Calculations on an O atom (bonded to 1 Ga and 2 Zn; 3.65 Å from the defect) at an O vacancy (charge 0; the missing O was bonded to 1 In and 2 Ga; nearest metals Ga at 1.5 Å, Ga at 1.7 Å, In at 2.4 Å, In at 3.2 Å and Ga at 3.6 Å) in amorphous InGaZnO4 (cooled at 3 K/ps) with r²SCAN (remark: not checked against measurements; a learned potential made the glass; with the core hole its sign may differ) yield an initial-state ΔBE(O 1s) vs. the O mean in the defect-free film of -0.03 eV and a ΔE_B(O 1s, initial state) with respect to the same site in the defect-free cell of -0.11 eV.